Q: What does GLLB-SC give for AlSc2N3 (#71) (strained +2.25% in shear between [001] and [100])?
A: The theoretical direct gap Eg,dir is 3.027 eV.

Task: estimate the PBE result for ordered Sc0.5Al0.5N (#123) (-2% (110) biaxial strain).
Answer: lowest zone-centre optic mode frequency (negative when imaginary) -50.77 cm-1

Q: What does r²SCAN give for Sc2YAlAs4 (Pmmm) (at 5 GPa)?
A: The a-axis lattice constant is 3.818 Å, the lattice parameter b is 5.513 Å, the c is 7.621 Å, the crystal density is 5.233 g cm⁻³ and the mean nearest-neighbor separation is 2.650 Å.

Q: What does LDA give for ordered Mg0.5Zn0.5SnO2 (#99)?
A: The mh* (harmonic average over directions) is 0.706 m_0.